Computed values

Crystal, Space group, System, Functional, Remark, Result
(001)Si/Si₄O₅N₂ structure, -, "N atom (bonded to 3 Si at 1.72 to 1.77 Å; 3.8 Å from the defect's centre; 1.7 Å into the amorphous Si4O5N2 from the interface) at a Si dangling bond (backed by three Si, a model of the Pb1 centre) with added O (charge +1; 0.5 Å into the Si from the interface) in a stack", HSE06 ΔSCF, atoms' shifts narrowly missed their lab check; one small model of the interface, N 1s binding energy shift with respect to the same atom without the defect 0.82 eV
reaction Hf(cyclo[C(CH2)CHCHCHCH])* → Hf* + cyclo[C(CH2)CHCHCHCH]* on Si-terminated HfSi(210) (axes b < c < a), -, -, RPBE//rev-vdW-DF2, -, E_a from the adsorbed reactant 3.02 eV
intermediate in the aqueous cleavage of the Si-O bond of Si(OH)3-OH by water (helped by ethylenediamine), -, "3 further explicit waters, etchant at 1 mol/L, associative path; at this point: adduct", ωB97M-V/SMD//B3LYP-D4, -, Si-O Wiberg bond order (bond to the leaving group) 0.68; net atomic charge of the silicon centre from intrinsic atomic orbitals 1.85 e; IAO partial charge of the leaving oxygen atom -0.92 e
a-Al₂O₃ with F (reconstructed), -, "one impact of a neutral 15 eV Ar atom, perpendicular impact 0.1 Å from the topmost atom (F), trajectory 0.07 Å from F at +1.3 Å relative to the top and 0.98 Å from Al at the top, substrate T = 0 K, depth referenced to the highest host atom, negative values above it", r²SCAN molecular dynamics, "the total energy wasn't well conserved; one trajectory, not a mean; a learned potential made the glass", rise in potential energy 1.3 fs into the simulation -0.02 eV; rise in potential energy 8.9 fs into the simulation 0.13 eV; rise in potential energy 16.7 fs into the simulation 1.87 eV; rise in potential energy 24 fs into the simulation 6.17 eV; rise in potential energy 28 fs into the simulation 6.03 eV; rise in potential energy 63.1 fs into the simulation 5.44 eV
MgCl2(10-14), -, "reaction Mg(acnac)2* → Mg vacancy + Mg(acnac)2(g) (acnac = 4-iminopent-2-en-2-olate) at a top Mg atom (originally bonded to 5 Cl), 1.56 nm² cell", rev-vdW-DF2//r²SCAN+rVV10, not checked against measurements, E_des of the etch product 2.28 eV
amorphous Ga-Zn-O with Ga:Zn = 2:1, -, "O atom (bonded to 2 Ga and 1 Zn; 3.97 Å from the defect) at interstitial H (charge -1; as H on metal; nearest metals Ga at 1.5 Å, Ga at 2.6 Å, Ga at 2.8 Å, Ga at 3.1 Å and Zn at 3.1 Å)", r²SCAN, such values missed their lab check; a learned potential made the glass; usually not the lowest form at this charge; includes a lasting rearrangement of the glass, C_Q(¹⁷O) 5.61 MHz; EFG asymmetry parameter η 0.37
reaction Co(iPr-amd)2* → Co(CH3CH(CH2)NC(CH3)NCH(CH3)CH3)(iPr-amd)* + H* on Co/Si-terminated CoSi(100) precovered with 2.6 CH3 per nm², -, "1.56 nm² cell, iPr-amd: N,N'-diisopropylacetamidinate", harmonic transition-state theory on rev-vdW-DF2, "this method missed its lab check on clean surfaces' barriers; may be too fast, as any rise to the separated fragments isn't counted", log10 of the unblocked reaction probability per gas-surface encounter at 300 °C (no blocking by the layer) 0.0
exchange reaction BCl(CH₂CH₃)₂(g) + Zn(C₂H₅)₂(g) → B(CH₂CH₃)₃(g) + Zn(C₂H₅)Cl(g), -, -, r²SCAN-D4//ωB97X-D3(BJ), not checked against measurements, H(products) − H(reactants) at 298 K -71.6 kJ mol⁻¹
gas-phase dissociative electron attachment e⁻ + Nb(O)H(OiPr)2 → NbH(OiPr)2⁻ + O, -, -, B2GP-PLYP-D3(BJ)//ωB97X-D3(BJ), not checked against measurements; a ground state's spin is unsure; spin-contaminated; an electronic state is unsure, thermodynamic energy threshold E_thr at 0 K 7.88 eV
"slab model of the orthorhombic Pca21 ZrO₂ (111) surface (free-standing, 6 cation layers)", -, "polar axis: c, cell: 1x2 (92 Å²), adsorbates per cell: 2 each of OH⁻ (positive face) and H⁺ (negative face), dopants per cell: 2 Al on Zr sites (middle layers), O vacancies per cell: 1", r²SCAN on r²SCAN+rVV10 geometries, not checked against measurements, solution energy E_sol with respect to α-alumina and monoclinic ZrO₂ 1.624 eV per Al
clean silicon (111) surface with its 2×2 adatom–rest-atom reconstruction, -, "Cl atom (bonded to Hf; Cl-Hf 2.30 Å) of intact adsorbed HfCl4, adsorption density 0.65 nm⁻²", r²SCAN on r²SCAN+rVV10 geometries, "the real surface's full reconstruction is left out; partly dissociated, with a bond stretched by over 18%; at best metastable, as a reacted form is lower", "Q_Bader of Cl (ground state) -0.57 e; Bader charge on core-ionised Cl, counting the hole's positive charge 0.10 e; adsorbate Bader electron gain in the core-hole state (overstates charge transfer) 0.32"
bare Ge(100) with asymmetric dimers in a p(2×2) arrangement, -, "reaction MeOH → OMe* + H* (dissociative adsorption), A = 1.28 nm² per surface cell", r²SCAN+rVV10, not checked against measurements, "binding energy before reaction (negative if bound) -0.89 eV; reaction energy relative to the separated reactants -1.28 eV; energy change from the separated reactants to the product, at the best site located -1.46 eV"
β-Si₃N₄(0001) with NH₂ and NH coverages of 6.0 and 6.0 nm⁻², -, "gain peak (mostly the antisymmetric N-H stretch of weakly hydrogen-bonded NH2 bonded to Si) in the infrared difference spectrum (after less before, reacting groups only, field normal to the surface, 20 cm-1 line width) of the step N-H* + Ru(EtCp)(dmpd) → N-Ru(EtCp)* + Hdmpd (dmpd = 2,4-dimethylpentadienyl), in-plane cell area of 1.5 nm²", r²SCAN+rVV10, not checked against measurements; the product may have lower forms, increase in infrared intensity per cell (equivalent single line of the same height) 7.3 km/mol
amorphous InGaZnO4 (cooled at 3 K/ps), -, "O atom (bonded to 2 In and 2 Zn; 3.73 Å from the defect) at an O vacancy with one H 2.2 Å away (charge -1; as H on metal; the missing O was bonded to 2 Ga and 1 Zn; the metals nearest to the vacant site are Ga at 1.6 Å, Ga at 1.6 Å, Zn at 2.1 Å, Ga at 3.2 Å and Zn at 3.4 Å)", r²SCAN, "not checked against measurements; a learned potential made the glass; metals trap two of the electrons, and in HSE06 such forms are almost never as stable as charge +1; without the cell's charged background, about 0.2 eV higher per unit of positive charge; with the core hole its sign may differ", "initial-state O 1s binding energy relative to the average for oxygen in the defect-free film -0.19 eV; O 1s BE shift (initial state only, same atom, defective minus pristine) 0.01 eV"
oxygen-vacancy–nitrogen complex near the interface of an amorphous Al₂O₃ film on amorphous InGaZnO₄, -, "in the amorphous Al₂O₃, 0.6 Å away from interface 1", HSE, one site in one model; a metastable level; the defect moves or rebonds away from this site; includes a wider rearrangement of the stack; its depth differs with its charge; this method missed its lab check, +3/+2 CTL referenced to the VBM of amorphous InGaZnO₄ 1.64 eV
R3m InGaZnO₄ with 11.1% of the Zn atoms replaced by As (1.4×10²¹ cm⁻³), -, "crystal with Ga and Zn in separate layers, periodic array of neutral dopants, at the undoped r2SCAN lattice, site symmetry 1", r²SCAN, "not checked against measurements; another form is close in energy, and other methods may prefer it", "average linear lattice strain if the cell were allowed to relax 0.422 %; strain along the c axis if the cell were allowed to relax 0.554 %; basal-plane strain upon cell relaxation 0.356 %; ratio of linear lattice strain to dopant concentration, ε/N 3.10 Å³; theoretical bandgap shift caused solely by the dopants' lattice strain -0.052 eV"
Ta₂N, No. 162, "Ir impurity, element-rich limits at μ_i = μ_i(pure element) or where a vacancy formation energy reaches zero, other compounds neglected", PBEsol on r²SCAN geometries, the same calculation in r2SCAN missed its lab check, "activation energy for Ta-vacancy-mediated diffusion at equilibrium under Ta-rich conditions, referenced to the most stable site 5.55 eV; N-rich equilibrium activation enthalpy of diffusion via V_Ta, with its most stable site as the zero of energy 3.96 eV"
NH₃-induced Ti–N bond rupture in the oxidized titanium nitride surface model Ti(OH)₃-NHTi(OH)₃ under aqueous conditions, -, "3 additional explicit H₂O, etchant at 1 mol L⁻¹, path starting with binding of the new group at the metal center", LC-ωPBE-D3(BJ)/SMD//B3LYP-D4, "this method missed its lab check; no saddle was found, so a constrained structure stands in for it; includes the metal's uptake of water; the metal may hold too few waters; forms with a further bridge, which can be much lower, were left out", "relative free energy of TS2 at 25 °C (Ti-N cleavage, separated reactants taken as zero) -10.8 kJ mol⁻¹"
non-crystalline SiO₂ with free OH at an areal density of 1.4 nm⁻², -, "etch step (*O)SiF3 + HF(g) + NH3(g) → *OH + NH3(g) + SiF4(g) (HF breaking the last Si-O back bond, with NH3 as the proton's relay; once the site has reacted with 2 HF), initial d(Si-F) = 1.56, 1.57, 1.58 Å and d(Si-O) = 1.59 Å at the reacting Si, 1.59 Å bond broken, cell area 1.45 nm²", r²SCAN+rVV10, "this method missed its lab check on barriers; a barrierless path may exist; a higher saddle may lie on the way; one patch of a glass that a learned potential made; one site of one small amorphous model; the saddle covers only a later part of the step; the surface is metastable, as it has a lower form", "activation energy relative to the start of the reaction path 0.40 eV; energy of the transition state with respect to the infinitely separated reactants -1.23 eV; largest forward energy span between any two states of the reaction profile, including desorption 1.59 eV"
surface step SiI₂OC(CH₃)(CHC(CH₃)(O))* → SiIOC(CH₃)(CHC(CH₃)(O))* + I* on the Co/Si-terminated CoSi₂(110) surface, -, -, r²SCAN+rVV10//rev-vdW-DF2, the same calculation in rev-vdW-DF2 missed its lab check, E_a from the adsorbed reactant 0.09 eV
monoclinic ZrO2, P21/c, "vanadium (V, which isn't a vacancy) on Zr's site, charge -1, spin 1, about C1 symmetry, nucleus: Zr with 7 O at 2.08 to 2.27 Å, 3.42 Å from the atom with the most spin", HSE, not checked against measurements, ⁹¹Zr nuclear quadrupole coupling constant (NQCC) -17.8 MHz; EFG asymmetry parameter η 0.19
amorphous In-Ga-O with In:Ga = 1:2, -, "O atom (bonded to 3 In and 1 Ga at 1.93 to 2.56 Å), undefected host, quenched structure no. 5", HSE06 on r²SCAN geometries, such values missed their lab check; a learned potential made the glass, C_Q(¹⁷O) 3.60 MHz
gas-phase proton-transfer reaction TiCl₂F₂ + HF → TiClF₃ + HCl, -, -, PBE0-D3(BJ)//ωB97X-D3(BJ), the same calculation in ωB97M-V missed its lab check on transition metals' reaction enthalpies, H(products) − H(reactants) at 298 K -23.5 kJ mol⁻¹
a single Fe adatom at a B step (with a triangular microfacet) of Pd(111), -, -, transition-state theory on PBEsol, "the same calculation in r2SCAN+rVV10 missed its lab check on barriers; the adatom is metastable, as it's lower once it enters or rearranges the surface", "hopping rate per path along the step edge, at its foot, at 25 °C 1.7e+06 s⁻¹; hopping rate per path along the step edge, at its foot, at 100 °C 2.9e+07 s⁻¹; hopping rate per path along the step edge, at its foot, at 250 °C 7.5e+08 s⁻¹; hopping rate per path along the step edge, at its foot, at 400 °C 4.5e+09 s⁻¹"
amorphous Ga-Zn oxide (Ga:Zn = 5:1), -, "O atom (bonded to 2 Ga and 1 Zn; 3.85 Å from the defect) at an O vacancy with one H 2.1 Å away (charge -1; as H on metal; the missing O was bonded to 3 Ga; the metals nearest to the vacant site are Ga at 1.5 Å, Ga at 1.6 Å, Ga at 2.1 Å, Ga at 3.2 Å and Zn at 3.3 Å)", HSE06 on r²SCAN geometries, such values missed their lab check; a learned potential made the glass; metals trap two of the electrons, C_Q(¹⁷O) -5.59 MHz
amorphous In-Zn-O with In:Zn = 2:1, -, "O atom (bonded to 3 In; 3.01 Å from the defect) at an O vacancy (charge +2; the missing O was bonded to 3 In; nearest metals In at 2.0 Å, In at 2.3 Å, Zn at 3.3 Å, In at 3.3 Å and In at 3.6 Å)", r²SCAN, such values missed their lab check; a learned potential made the glass; the structure isn't a minimum in HSE06; includes a lasting rearrangement of the glass, C_Q(¹⁷O) 4.51 MHz; EFG asymmetry parameter η 0.44
gas-phase proton-transfer reaction SiF₄ + CH₃C(O)OH → SiF₃OC(CH₃)(O) + HF, -, -, transition-state theory with Eckart tunneling on PBE0-D3(BJ)//ωB97X-D3(BJ), "the same calculation in ωB97M-V missed its lab check on rates; part of the path wasn't followed, so the barrier may be higher", common logarithm of the high-pressure limiting rate coefficient in cm³ molecule⁻¹ s⁻¹ at 100 °C -19.2; common logarithm of the high-pressure limiting rate coefficient in cm³ molecule⁻¹ s⁻¹ at 200 °C -18.2; common logarithm of the high-pressure limiting rate coefficient in cm³ molecule⁻¹ s⁻¹ at 300 °C -17.5; common logarithm of the high-pressure limiting rate coefficient in cm³ molecule⁻¹ s⁻¹ at 400 °C -16.9
gaseous CuCl(SMe2), -, name: chloro(dimethyl sulfide)copper, G0W0@ωB97X-D3(BJ)//ωB97X-D3(BJ), not checked against measurements, "ionization energy of occupied level 1, counted from the highest, degenerate levels grouped 9.0 eV; ionization energy of occupied level 2, counted from the highest, degenerate levels grouped 9.1 eV; ionization energy of occupied level 3, counted from the highest, degenerate levels grouped 9.9 eV; ionization energy of occupied level 4, counted from the highest, degenerate levels grouped 10.5 eV; ionization energy of occupied level 5, counted from the highest, degenerate levels grouped 10.5 eV; ionization energy of occupied level 6, counted from the highest, degenerate levels grouped 10.7 eV"
c-In₂O₃, -, "nearest-neighbor Sn_In–Zn_In pair, charge +1, spin 1/2, on the In site with 6 O at a mean 2.19 Å and the In site with 6 O at a mean 2.19 Å, about C1 symmetry, nucleus: In with 6 O at 2.15 to 2.19 Å, 2.17 Å from the atom with the most spin", PBEsol on HSE06 geometries, "a lower, rearranged state exists; the isotropic part lacks core polarization", isotropic hyperfine coupling constant a_iso for ¹¹⁵In -107 MHz; anisotropic ¹¹⁵In hyperfine interaction constant b (A∥ = a + 2b) -2.30 MHz
"etch reaction of SiF₃-SiH₃ with NH₄⁺/F⁻ (silicon cluster model, Si-Si bond breaking, aqueous)", -, "extra explicit H2O: 3, etchant: 1 mol/L, preassociated, mechanism: associative", ωB97M-V/SMD//B3LYP-D4, "this method missed its lab check; in ωB97M-V/SMD it lies below a neighboring minimum, so is no barrier from that side", Gibbs free energy change at 25 °C from the separated reactants to transition state 4 (in which 2 H transfers occur) 35.7 kJ mol⁻¹
(10-10) face of GaN whose topmost Ga atoms each carry one NH₂ and whose topmost N atoms each carry one H, -, "band of the Ga-N stretch of NH2 bonded to Ga (2 modes per cell) at the reacting site before the step N-H* + SiMe3(NMe2) → N-SiMe3* + HNMe2, in-plane cell area of 1.0 nm²", GGA-PBEsol, -, ⟨d⟩ of the stretching bonds 1.894 angstrom
zircon-type HfSiO₄, -, "nearest-neighbor Al_Si–Al_Si pair, charge state 0", r²SCAN, -, Bader charge of one O atom 1.5 Å from the defect center -0.79 e; Bader charge of one O atom 1.7 Å from the defect center -0.80 e; average net Bader charge of 2 oxygen atoms at a distance of 2.0 Å from the defect centre -1.44 e; Bader charge of one O atom 2.2 Å from the defect center -1.42 e; Bader charge of one O atom 2.3 Å from the defect center -1.44 e; Bader charge of one Hf atom 2.8 Å from the defect center 2.72 e